DFT results

## LaAu2GaSi in P4/nmm, (100) surface, 4.3 Å film
DFT-r2SCAN results
mean distance to the closest neighbouring atom: 2.620 Å
slab thickness between the outermost nuclei: 2.625 Å
smallest interatomic separation: 2.429 Å

## ordered InP$_{0.25}$As$_{0.25}$Sb$_{0.5}$ in P3m1, no. 156, (11-20) facet, 6.6 Å thick
DFT-r2SCAN results
mean distance to the closest neighbouring atom: 2.666 Å
slab thickness between the outermost nuclei: 5.199 Å
smallest interatomic separation: 2.504 Å